Simulation summary

Al5N6Sc (R3, no. 146) by DFT (PBE) (remark: doubtful) → hole mass (harmonic mean over directions) 0.773 m_e